Simulation summary

Q: What does HSE06 + one-dimensional multiphonon theory give for Li on Hf's site in monoclinic HfO2 (space group P21/c) (net spin 0 μB at charge -1 and 1 μB at charge -2, in a metastable form at charge -2) (remark: one charge is never the lowest (negative U); the carrier changes its orbital on the way; one vibration describes it poorly; from an extrapolated curve; such values missed their lab check badly, and real capture can be far faster)?
A: The direct multiphonon electron capture cross-section at 300 K, charge state -1 is 1.2e-18 cm², the direct multiphonon electron capture cross-section at 150 K, charge state -1 is 3e-19 cm², the direct multiphonon electron capture cross-section at 450 K, charge state -1 is 2.4e-18 cm², the Cn (300 K, direct multiphonon capture, defect charge q = -1 before capture) is 1.2e-11 cm³/s and the activation energy of the electron capture cross-section near 300 K, charge state -1 is 0.05 eV.